First-principles data

Compound	System	Functional	Remark	Result
CH3C(O)CHC(CH2)O on Rh(111) with 23.5 preadsorbed B atoms per nm²	cell cross-section 1.57 nm^2	RPBE//rev-vdW-DF2	the same calculation in rev-vdW-DF2 missed its lab check on clean surfaces; the surface itself rearranges; the layer has a lower arrangement that the search missed; the search may have missed a lower arrangement of the layer	ΔEf (vs. CH4(g), H2O(g), H2(g)) 4.64 eV
adsorbed Al atom on fcc-Al(210)	surface reconstruction not considered	RPBE	not checked against measurements; this ideal face wouldn't be stable in equilibrium	formation energy with respect to the bulk -0.02 eV
O vacancy in the interfacial region of orthorhombic Hf0.5Zr0.5O2(100) on amorphous SiO2	0.6 Å into the amorphous SiO2 from interface 1, at a site bonded to 1 Hf + 1 Si, Fermi level at the VBM of orthorhombic Hf0.5Zr0.5O2, against O2 molecules	hybrid DFT (HSE06)	one site in one model; not checked against measurements	defect formation energy in charge state +1 2.27 eV; defect formation energy in charge state 0 5.04 eV
Si-terminated MoSi2(10-11) slab (hexagonal bulk structure) with CH2CHCHCH adsorbed	-	optB88-vdW//rev-vdW-DF2	the same calculation in rev-vdW-DF2 missed its lab check	ΔE_form (ref. CH4(g) and H2(g)) 3.45 eV
atomic H adsorbed on Ru(10-15) precovered with 1.8 PhEt per nm²	1.69 nm² cell, PhEt: ethylbenzene	r²SCAN+rVV10//rev-vdW-DF2	the same calculation in rev-vdW-DF2 missed its lab check on clean surfaces	energy of formation from H2(g) -0.76 eV
interstitial fluorine in amorphous indium gallium zinc oxide (In:Ga:Zn = 2:1:2)	mean over sites, Fermi level at the conduction band minimum, against ½F2	DFT (r2SCAN)	a learned potential made the glass; not checked against measurements	formation energy in charge state -1 -2.93 eV
Ta((CH3)3CN)(NH) adsorbed on N-terminated ε-TaN(10-11)	-	optB88-vdW//rev-vdW-DF2	the same calculation in rev-vdW-DF2 missed its lab check	ΔEf [Ta(s), CH4(g), NH3(g), H2(g) reference] -0.25 eV
adsorbed H atom on Ir(111) in the presence of preadsorbed ethylcyclopentadienyl (1.2 nm⁻²)	cell cross-section 1.61 nm^2	r²SCAN+rVV10//rev-vdW-DF2	the same calculation in rev-vdW-DF2 missed its lab check on clean surfaces	energy of formation from H2(g) -0.46 eV
nitrogen vacancy near the Si3N4/Si(001) interface	a-Si3N4, 2.4 Å from interface 1, 3-Si-bonded site, EF at Si VBM, chemical potential from the N2 molecule	HISS	one site in one model; not checked against measurements	defect formation energy in charge state 0 4.79 eV; defect formation energy in charge state -1 5.27 eV
Ti(CH3)2Cp adsorbed on Si/Ti-terminated C54-TiSi2(131) (axes a < b < c)	-	rev-vdW-DF2	this method missed its lab check	formation energy referenced to solid Ti and gas-phase CH4 and H2 3.50 eV
CH2CCHCC adsorbate on a Sc/Si-terminated ScSi(010) slab (bulk axes c < a < b)	-	RPBE//rev-vdW-DF2	the same calculation in rev-vdW-DF2 missed its lab check	ΔE_form (ref. CH4(g) and H2(g)) 8.06 eV
interstitial O in amorphous InGaZnO4	at a site where it rests at charge 0 as a peroxide ion, with O bonded to Ga at 1.88 Å, Zn at 2.07 Å, and O bonded to Zn at 2.00 Å, Zn at 2.22 Å, Fermi level at the conduction band minimum, against ½O2	hybrid DFT (HSE06)	a learned potential made the glass; not checked against measurements, and a related check on crystals missed; one site in one model	formation energy in charge state 0 1.17 eV
N(CH3)2 adsorbed on Si-terminated CoSi2(111)	-	r²SCAN+rVV10//rev-vdW-DF2	the same calculation in rev-vdW-DF2 missed its lab check	ΔEf (vs. CH4(g), NH3(g), H2(g)) 1.00 eV
COH on Ni(111)	-	RPBE//rev-vdW-DF2	the same calculation in rev-vdW-DF2 missed its lab check	ΔEf (vs. CH4(g), H2O(g), H2(g)) 1.86 eV
atomic Si adsorbed on Ru/Si-terminated CsCl-type RuSi(110)	-	RPBE//rev-vdW-DF2	the same calculation in rev-vdW-DF2 missed its lab check	ΔE_form (ref. SiH4(g) and H2(g)) 0.26 eV
surface-bound Mo(NH)Br4 on (001)-oriented, Mo/N-terminated beta-phase Mo2N	-	r²SCAN+rVV10//rev-vdW-DF2	the same calculation in rev-vdW-DF2 missed its lab check	ΔEf [Mo(s), HBr(g), NH3(g), H2(g) reference] -7.72 eV
nitrogen substituting for oxygen in amorphous indium gallium zinc oxide (In:Ga:Zn = 1:2:1)	O site, d(Ga–O) = 1.82, 1.85, 2.09 Å in the defect-free cell, EF = E_CBM, chemical potentials from ½N2 and ½O2	HISS	a learned potential made the glass; not checked against measurements, and a related check on crystals missed; a single hole may be bound too weakly; one site in one model; includes a lasting rearrangement of the glass	formation energy in charge state 0 4.44 eV
H interstitial near the interface between HfO2/SiO2 and Si0.5Ge0.5(001) strained to Si	6.7 Å into the Si0.5Ge0.5 from interface 1, the upper (001) face of Si0.5Ge0.5 against SiO2, bonded to 1 Ge + 1 Si at charge +1, bonded to 1 Si at charge -1, Fermi level at the VBM of Si0.5Ge0.5, against H2 molecules	hybrid DFT (HSE06)	one site in one model; not checked against measurements	defect formation energy in charge state 0 1.78 eV; defect formation energy in charge state -1 1.76 eV
Al(C2H5)(EtCp) adsorbed on Al/Ir-terminated IrAl(110)	-	rev-vdW-DF2	this method missed its lab check	formation energy referenced to solid Al and gas-phase CH4 and H2 5.11 eV
O-vacancy defect near the interface of an amorphous Al2O3 film on amorphous InGaZnO4	d = 4.2 Å from interface 2 into a-Al2O3, local coordination 3 × Al, EF = EV (a-InGaZnO4), μ ref. O2 molecule	hybrid DFT (HSE06)	one site in one model; not checked against measurements	defect formation energy in charge state +1 2.48 eV
Al(N(CH3)2)I bound to the Al termination of Al3Ta(110)	-	rev-vdW-DF2	this method missed its lab check	formation energy E_f with respect to solid aluminum and gaseous CH4, NH3, HI and H2 -1.20 eV
cyclo[C(CH2CH3)CHCH(O)CHCHCH] adsorbed on Mo(111)	-	RPBE//rev-vdW-DF2	the same calculation in rev-vdW-DF2 missed its lab check	ΔEf (vs. CH4(g), H2O(g), H2(g)) 8.51 eV
SiHF adsorbed on Ni-terminated δ-Ni2Si(100) (axes b < a < c)	-	optB88-vdW//rev-vdW-DF2	the same calculation in rev-vdW-DF2 missed its lab check	ΔEf (vs. HF(g), SiH4(g), H2(g)) -2.27 eV
O vacancy near the (0001)-oriented 4H-SiC/Al2O3 interface	4.8 Å into the amorphous Al2O3 from interface 1, the Si face, (0001), of 4H-SiC against Al2O3, at a site bonded to 4 Al, Fermi level at the VBM of 4H-SiC, against O2 molecules	hybrid DFT (HSE06)	one site in one model; a lower structure may be missing; not checked against measurements	defect formation energy in charge state +2 3.36 eV
interstitial H near the interface of amorphous Al2O3 on amorphous In3GaZn2O8	2.3 Å into the amorphous Al2O3 from interface 1, bonded to 1 O at charge +1, bonded to 1 Ga + 1 In at charge -1, Fermi level at the VBM of amorphous In3GaZn2O8, against H2 molecules	hybrid DFT (HSE06)	one site in one model; its depth differs with its charge; not checked against measurements	defect formation energy in charge state -1 3.63 eV
self-trapped holes (a peroxide at charge +2) in amorphous In-Ga-Zn oxide (In:Ga:Zn = 3:1:1)	on atoms within a few Å of an O site at the top of the valence band, originally bonded to Ga at 1.83 Å, Zn at 2.03 Å, In at 2.10 Å, Fermi level at the conduction band minimum, against the perfect film	DD-PBE0	a learned potential made the glass; not checked against measurements, and a related check on crystals missed; one site in one model	formation energy in charge state +2 3.73 eV
a-In-Zn-O (In:Zn = 1:1) containing an F_i defect	mean over sites, Fermi level at the conduction band minimum, against ½F2	hybrid DFT (HSE06)	a learned potential made the glass; not checked against measurements	formation energy in charge state -1 -2.79 eV
H_i point defect near the interface of a-HfO2 on a-InGaZnO4	in a-HfO2 1.8 Å from interface 1, bound to 1 O at charge +1, to 1 In + 1 Zn at charge -1, Fermi energy at the a-InGaZnO4 valence-band edge, against the isolated H2 molecule	DFT (r2SCAN)	one site in one model; not checked against measurements	defect formation energy in charge state +1 -2.59 eV
vacant Ti site in amorphous Ti42Si8N50	mean across local environments, one per site	PBEsol on r²SCAN geometries	not checked against measurements; a learned potential made the glass; sites were chosen for an easy hop of the host's atom	Ti vacancy formation energy, bulk titanium reference 3.85 eV
Ti(CH3CH(CH3)OH)(CH3CH(CH3)O)3(NH) adsorbed on N/Ti-terminated TiN(100)	-	rev-vdW-DF2	this method missed its lab check	formation energy E_f with respect to solid titanium and gaseous CH4, H2O, NH3 and H2 0.95 eV
cyclo[C(CCH3)CCHCHCH](ads) on NiAl(110), Al/Ni-terminated	-	optB88-vdW//rev-vdW-DF2	the same calculation in rev-vdW-DF2 missed its lab check	ΔE_form (ref. CH4(g) and H2(g)) 8.04 eV
SiClF2(ads) on NiSi(111) with Ni/Si termination	-	RPBE//rev-vdW-DF2	the same calculation in rev-vdW-DF2 missed its lab check	energy of formation from HF(g), SiH4(g), HCl(g) and H2(g) -3.44 eV